We ran PET-MAD-S 1.6 (machine-learned potential) on ordered Mo0.25W0.75O3 (Pm) ((001) in-plane biaxial strain of +0.8%) (remark: without LO-TO splitting) and found that its highest zone-center phonon frequency is 1001 cm⁻¹.

When Ba2PtAu (Amm2) is calculated with SevenNet-l3i5 (machine-learned potential) (remark: without LO-TO splitting), the highest zone-center phonon frequency is 92 cm⁻¹.

When Mg2Pb2SnS5 (R3m) (+1.2% uniaxial strain along [0001]) is calculated with GGA-PBEsol (remark: without LO-TO splitting), the highest zone-center phonon frequency is 316 cm⁻¹.

We ran HSE on B2 NiMn (remark: without LO-TO splitting) and found that its highest zone-center phonon frequency is 256 cm⁻¹.

When CaMn2Bi2 (P21/m) is calculated with GGA-PBEsol (remark: not the ground state; without LO-TO splitting), the highest zone-center phonon frequency is 219 cm⁻¹.

We ran SG4 on ScZrSi2As2 (P4mm) (remark: without LO-TO splitting) and found that its highest zone-center phonon frequency is 326 cm⁻¹.

We ran r²SCAN on Cd3ZnTe4 (Amm2) (+1.5% uniaxial strain along [100]) (remark: without LO-TO splitting) and found that its highest zone-center phonon frequency is 161 cm⁻¹.

When InAl4P3As2 (I-4m2) is calculated with GFN1-xTB (tight binding) (remark: without LO-TO splitting), the highest zone-center phonon frequency is 402 cm⁻¹.